DFT results

Formula & Space group & System & Method & Result \\
\hline
Cu3O12V4 & No. 204 & - & r²SCAN & average volume per atom 9.7 Å³ per atom \\
As4K4Mn2Ti & No. 121 & - & r²SCAN+rVV10 & average volume per atom 26.8 Å³ per atom \\
BaMgAsF & R-3m & - & r²SCAN+rVV10 & formation enthalpy -2.29 eV atom⁻¹ \\
Ba2MoN2 & No. 176 & - & r²SCAN & formation enthalpy -0.74 eV atom⁻¹ \\
HfMgZn2 & No. 123 & - & r²SCAN & crystal density 7.97 g/cm³; decomposition energy ΔEd (compound minus competing phases) 61 meV atom⁻¹; cohesive energy (E_coh) 2.91 eV atom⁻¹; total DOS at the Fermi energy 0.41 per eV per atom \\
Fe6PdCuAl8 & P4/mmm & - & r²SCAN & crystal density 5.88 g/cm³; decomposition energy ΔEd (compound minus competing phases) 27 meV atom⁻¹; cohesive energy (E_coh) 4.35 eV atom⁻¹; total DOS at the Fermi energy 0.47 per eV per atom \\
Al4Fe7Ga4 & No. 215 & double counting: fixed, bands: pbesol, kelvin: 600 & PBEsol+DMFT at 600 K with a fixed double counting, paramagnetic & DMFT bandgap Eg in the PM phase 0.0 eV; DFT+DMFT mass enhancement factor 1.85; linear specific-heat coefficient γ (DMFT, per f.u.) 89.6 mJ/(mol K²); maximum persistent local magnetic moment along one axis in the paramagnetic state (DMFT) 0.99 μ_B; maximum DMFT instantaneous local moment √⟨m_z²⟩ 1.89 μ_B \\
Sr2Th4H13 & Pmm2 & - & derived from the RPA on the volume (on r²SCAN's orbitals) & density (RPA) 7.38 g/cm³ \\
AgF6Ti & No. 5 & - & r²SCAN+U & computed min. direct gap 0.35 eV \\
InP5Zn4 & No. 11 & - & r²SCAN+rVV10 & computed energy band gap 0.23 eV \\
At4CsRb2Tl (11-20) surface & No. 166 & - & r²SCAN+rVV10 & surface formation energy 0.21 J m⁻² \\
Te3Ti2 & No. 60 & double counting: fixed, bands: pbesol, kelvin: 600 & PBEsol+DMFT at 600 K with a fixed double counting, paramagnetic & DMFT bandgap Eg in the PM phase 0.0 eV; DFT+DMFT mass enhancement factor 1.66; linear specific-heat coefficient γ (DMFT, per f.u.) 28.2 mJ/(mol K²); maximum persistent local magnetic moment along one axis in the paramagnetic state (DMFT) 0.59 μ_B; maximum DMFT instantaneous local moment √⟨m_z²⟩ 1.68 μ_B \\
Rh2Sb3Y3 & No. 11 & - & r²SCAN & average volume per atom 23.5 Å³ per atom \\
BiIrO3 & No. 227 & - & r²SCAN+rVV10 & magnetic moment 0.00 Bohr magnetons per atom \\
Cu2Ru2O5 & P1 & - & r²SCAN & largest site-resolved magnetic moment 1.00 μ_B; saturation magnetic polarisation Js 0.05 T; absolute value of the spin polarization at EF 18 % \\
InReS3 & No. 162 & - & r²SCAN+rVV10 & crystal density 6.45 g/cm³; decomposition energy ΔEd (compound minus competing phases) 221 meV atom⁻¹; cohesive energy (E_coh) 4.44 eV atom⁻¹; total DOS at the Fermi energy 0.36 per eV per atom \\